Computed values

We ran RPBE//r2SCAN+rVV10 on the etch step Cl2(g) → Cl (on a further Si and a further Si) + Cl (on the site's own Si), with the surface's Si-Si parted (the first reaction of Cl2 near the Si-Si back bond of (*Si)2SiF2; once the site has reacted with 1 F2) on (2×1)-reconstructed Si(100) surface with each dimer atom capped by a single F (1.18 nm² surface cell) (remark: not checked against measurements) and found that its adsorption energy before reaction (negative if bound) is 0.21 eV and its reaction energy (from the separated reactants to the product) is -0.26 eV.
We ran HSE06 on an As vacancy near the Al2O3/In0.5Ga0.5As(001) interface with As termination (1.1 Å into the In0.5Ga0.5As from interface 1, the upper As-terminated (001) face of In0.5Ga0.5As against Al2O3, at a site bonded to 1 Al + 1 Ga + 1 In) (remark: one site in one model; this method missed its lab check) and found that its isotropic In-115 hyperfine coupling of the atom with the most spin (charge state +2) is 3146.3 MHz.